WTe3O9 (R-3, no. 148) by r2SCAN+rVV10 → formation enthalpy -1.5 eV atom⁻¹
NaMg2BiSe (P21/c, no. 14) by r2SCAN+rVV10 → formation enthalpy -0.9 eV atom⁻¹
211 MAX phase Nb2AlC by r2SCAN → formation enthalpy -0.6 eV atom⁻¹
(NO2)MoOF5 (Cm, no. 8) by r2SCAN+rVV10 → formation enthalpy -1.8 eV atom⁻¹
Ti3MoN4 (Pm-3m, no. 221) by r2SCAN → formation enthalpy -1.5 eV atom⁻¹
Li3Ir (Fm-3m) by optB86b-vdW → formation enthalpy 0.1 eV atom⁻¹
TlFeF4 (P21/m) by r2SCAN+U → formation enthalpy -2.4 eV atom⁻¹
BaAl2VO6 (Cmc21, no. 36) by r2SCAN+U → formation enthalpy -3.1 eV atom⁻¹